[r2SCAN] Mn2Hg5, thin film exposing the (100) face, ~10 Å thick, outermost Hg replaced by Ag: net magnetization = 1.16 μB per atom
[r2SCAN] tetragonal MnBiO4(110) (I41/amd, #141), thickness t = 7.7 Å: net magnetization = 0.33 μB per atom
[HSE06] CrZn4, thin film exposing the (110) face, slab thickness ca. 13 Å, Miller indices {210} in the underlying cubic lattice, Cu substitution at the outermost Zn positions: net magnetization = 0.83 μB per atom
[r2SCAN] Zr2VS4Te2 (Cm), sheet, 1 layer: net magnetization = 0.17 μB per atom
[HSEsol] tetragonal Fr2MoOCl5(100) (I4mm, #107), thickness t = 3.6 Å: net magnetization = 0.11 μB per atom
[PBEsol] tetragonal MnPt2Al(110) (P4/mmm, #123), thickness t = 4.0 Å (remark: not the ground state): net magnetization = 1.10 μB per atom
[r2SCAN] monoclinic Mn2VS4 (C2/m, #12): net magnetization = 1.57 μB per atom
[HISS] Rh6CoPt2, thin film exposing the (100) face, thickness ≈ 11 Å, indices referred to the ordered cell, Ru substituted for the outermost Rh: net magnetization = 1.13 μB per atom
[r2SCAN] Co4PtNi8 (C2/m): net magnetization = 1.06 μB per atom
[r2SCAN] EuHBr (P4/nmm), (100) surface, 4.1 Å film: net magnetization = 2.33 μB per atom
[PBEsol] IrCo (I41/amd), (001) surface, 3.7 Å film (remark: doubtful): net magnetization = 0.72 μB per atom
[PBEsol] CaVO3, thin film exposing the (100) face, ~8 Å thick: net magnetization = 0.15 μB per atom